Computed values

Pd8InP2 (#12)
functional: DFT-r2SCAN
elastic modulus c44: 36.4 GPa
elastic modulus c55: 49.5 GPa
elastic modulus c66: 16.8 GPa
elastic modulus c15: -13.4 GPa
elastic modulus c25: -9.4 GPa
elastic modulus c35: -10.4 GPa

V4Mo2In3C3 (#15)
functional: DFT-r2SCAN
average volume per atom: 13.7 Å^3/atom

BaIr2GaAs (#107)
functional: DFT-r2SCAN
average Bader charge of Ba: 1.32 e
average Bader charge of Ir: -0.67 e
average Bader charge of Ga: 0.22 e
average Bader charge of As: -0.19 e

Cu3Ag (#2)
functional: DFT-r2SCAN
smallest copper–copper separation d_min: 2.47 angstrom
minimum Cu–Ag interatomic distance: 2.61 angstrom

Ca3ErTi4O12 (#6)
functional: r2SCAN+U
average volume per atom: 11.2 Å^3/atom

K3GdP2S8 (#4)
functional: r2SCAN+rVV10
gadolinium site moment: 6.98 μB

FeNb2O6 (#136)
functional: r2SCAN+U
ΔE to next VB (same spin): 0.00 eV

C11H18N4O5SZn (#2)
functional: r2SCAN+rVV10
main component Vzz of the EFG tensor at Zn: 6.16 ×10²¹ V/m²
η of the EFG at Zn: 0.62
absolute value of the nuclear quadrupole coupling constant of zinc: 18.2 MHz
max. NQR freq. (Zn): 5.12 MHz
main component Vzz of the EFG tensor at S: -2.54 ×10²¹ V/m²
η of the EFG at S: 0.67

Hf6P2N (#12)
functional: DFT-r2SCAN
⟨ε2^inter⟩ (800–2500 nm): 32

tetragonal MnFeAs
functional: DFT-r2SCAN
avg. Bader vol. (Mn): 12.0 Å3
avg. Bader vol. (Fe): 11.6 Å3
avg. Bader vol. (As): 20.3 Å3

Rb2PaWO6 (#225)
functional: DFT-r2SCAN
max. NQR freq. (O): 0.412 MHz

Ba2MgAu3Ga4 (P-4m2)
functional: DFT-r2SCAN
4p-projected electron count per Ga site in the occupied bands: 2.6
centroid of the occupied Ga 4p PDOS (EF = 0): -2.38 eV